DFT results

When Co_Mo–H_ad complex in free-standing monolayer 2H-MoS₂ is calculated with HSE06 (remark: such sites, shapes and spins missed their lab check), the shortest Co–S interatomic distance at charge -1 is 2.17 Å, the q_Bader(Co), charge state -1 is 0.60 e, the shortest H–S interatomic distance at charge -1 is 1.35 Å, the H atom height h relative to the outer atomic plane of the sheet at charge -1 is 1.13 Å, the q_Bader(H), charge state -1 is -0.02 e and the net spin polarization N_↑ − N_↓ in the -2 charge state is 0.0 μ_B.